DFT results

According to DFT-r2SCAN, AgSrTeF (space group P4/nmm) has a volume of 22.8 Å³ per atom.
According to DFT-PBE, TlBSe3 (space group Cc, No. 9) has a density of 5.70 g/cm³, an energy above competing phases of 9 meV/atom and a cohesive energy of 3.46 eV/atom.
According to DFT-r2SCAN, NiMnH (space group P4/mmm, No. 123) has a volume of 8.8 Å³ per atom.
According to DFT-HSE06, CsOsCl6 (space group R-3) has an energy of formation of -0.99 eV per atom.
According to r²SCAN+rVV10, HgAg2P2 (space group C2/m, No. 12) has a theoretical band gap of 0.00 eV.
At the DFT-HSE06 level, Sn2CsBS6 (space group P1, No. 1) shows a theoretical band gap of 2.98 eV.
According to DFT-HSE06, cesium metavanadate (CsVO3) (space group Pbcm, No. 57) has a theoretical band gap of 4.71 eV. When CsVO3 (Pbcm) is measured, the optical gap is 3.4 eV (absorption edge, approximate).
At the DFT-r2SCAN level, Sr5Zn4Ga6 (space group P-3m1) shows a net moment of 0.00 μB per atom.
At the DFT-HSE06 level, AuTlTe3 (space group C2/c, No. 15) shows a theoretical least direct gap of 1.34 eV.
At the r²SCAN+U level, vanadium dioxide (VO2) (space group P2_1/c, No. 14) shows a density of 4.16 g/cm³. Experiment gives it a density of 4.65 g/cm³ (specific gravity).
At the DFT-r2SCAN level, lithium tetraborate (Li2B4O7) (space group Imm2, No. 44) shows a net moment of 0.00 μB per atom.
At the DFT-PBE level, ZnSrCl4 (space group I4_1/a, No. 88) shows a net moment of 0.00 μB per atom.